Simulation summary

monoclinic Y₂Cr₂CSi₂ (C2/m), antimony replacing silicon, 1 in every 8 substituted; DFT (r2SCAN); mean density of states in a window of roughly ±0.4 eV centred on E_F: 0.516 states/eV per atom
rhombohedral Ir₄Rh (R3̄m), neutral iridium vacancy (next to 9 Ir and 3 Rh), 35 atoms per supercell; DFT-PBEsol; mean density of states in a window of roughly ±0.4 eV centred on E_F: 1.023 states/eV per atom